DFT results

Ir2NbAl (P4/mmm) was studied in PBEsol+SOC, where its resistivity ρ_a at T = 300 K equals 11 μΩ cm and its ρ (I ∥ c) at 300 K equals 9.3 μΩ cm.
BaSi6ON8 (Imm2) was studied in r²SCAN, where its barrier height for polarisation switching, upper bound equals 434 meV atom⁻¹, its upper bound on the ideal switching field equals 85.9 MV/cm and its energy difference ΔE (non-polar reference minus polar structure) equals 434 meV atom⁻¹.
Na2SrP4O12 (P4/nbm) was studied in r²SCAN, where its max. phonon frequency equals 1351 cm⁻¹, its highest longitudinal-optic mode frequency at the Brillouin zone centre equals 1349 cm⁻¹, its arithmetic mean of the phonon frequencies equals 492 cm⁻¹, its first-moment Debye temperature equals 943 K, its largest phonon band gap equals 79 cm⁻¹ and its zero-point vibrational energy equals 91.4 meV atom⁻¹.
Within r²SCAN, Cu2InGaO4 (P-3m1) is found to have an enthalpy of formation of -1.36 eV atom⁻¹.
Within r²SCAN, bertrandite Be4Si2O7(OH)2 (remark: without LO-TO splitting) is found to have a highest-frequency Γ mode without LO–TO splitting of 3731 cm⁻¹.
Within r²SCAN, LiOsF6 (R-3) (at 300 K) is found to have a median mean free path of heat-carrying phonons of 12 nm, a κ-weighted median phonon speed of 1.7 km s⁻¹ and a κ-weighted median phonon relaxation time of 6.0 ps.
Within r²SCAN, BaIn(BO3)F2 (P6_3/m) (T = 300 K) is found to have a median mean free path of heat-carrying phonons of 5.3 nm, a κ-weighted median phonon speed of 2.1 km s⁻¹ and a κ-weighted median phonon relaxation time of 2.5 ps.
Within r2SCAN and r2SCAN+rVV10, Au2SbS2 (C2/m) is found to have a highest polar LO phonon frequency of 357 cm⁻¹.